At the r2SCAN+rVV10 level, AgBi2SbS6 in R3 shows an elastic stiffness C11 of 87.4 GPa, an elastic stiffness C12 of 64.8 GPa, an elastic stiffness C13 of 30.2 GPa, an elastic stiffness C33 of 43.0 GPa, an elastic stiffness C44 of 14.5 GPa and an elastic stiffness C14 of -0.4 GPa.
At the r2SCAN level, Li2S5O16 in C2/c shows a minimum sulfur–oxygen bond distance d_min of 1.42 Å and a minimum lithium–oxygen bond distance d_min of 1.90 Å.
According to r2SCAN + SOC, Ti6Fe5Ge in Immm has a magnetic anisotropy constant K of 0.017 MJ/m³, a magneto-crystalline anisotropy energy E_MCA of 0.0035 meV per magnetic atom and a spin magnetization of 0.19 T.
At the r2SCAN level, LaCr4N4 in I4/m shows a lanthanum electric field gradient (Vzz) of 6.81 ×10²¹ V/m², an EFG asymmetry (La) of 0.00, an absolute value of the nuclear quadrupole coupling constant of lanthanum of 33.9 MHz, a highest ν_NQR(La) of 7.27 MHz, a chromium electric field gradient (Vzz) of -3.12 ×10²¹ V/m² and an EFG asymmetry (Cr) of 0.20.
At the r2SCAN shifted to the HSE06 gap level, Sr2La6Cu3IrO16 in C2/m shows a static index of refraction (electronic only) of 2.33, a high-frequency dielectric constant of 5.45, a n(589 nm) of 2.70, a long-wavelength birefringence of 0.290, a 589 nm birefringence of 0.701 and a direct absorption onset at α = 1 μm⁻¹ of 1.99 eV.
According to r2SCAN, Ca3In2Ge4 in C2/m has an interband imaginary permittivity ε″ at 0.5 eV of 12, an interband imaginary permittivity ε″ at 0.75 eV of 9.7, an interband imaginary permittivity ε″ at 1 eV of 13, an interband imaginary permittivity ε″ at 1.25 eV of 18, an interband imaginary permittivity ε″ at 1.5 eV of 23 and an interband imaginary permittivity ε″ at 2 eV of 25.
According to r2SCAN+rVV10, Cs2LiIrBr6 in P-3m1 has a minimum iridium–bromine bond distance d_min of 2.51 Å, a minimum lithium–bromine bond distance d_min of 2.67 Å and a minimum cesium–bromine bond distance d_min of 3.73 Å.
According to r2SCAN, La5Sn3Se in P63/mcm has a ħω_p of 1.23 eV, an rms band velocity at the Fermi level of 2.04 ×10⁵ m/s, a bulk resistivity × electron mean free path of 71.4 ×10⁻¹⁶ Ω m², a smallest intraband plasma frequency of 1.09 eV, a maximum plasma frequency of 1.47 eV and a ρλ along the most favorable axis of 51.5 ×10⁻¹⁶ Ω m².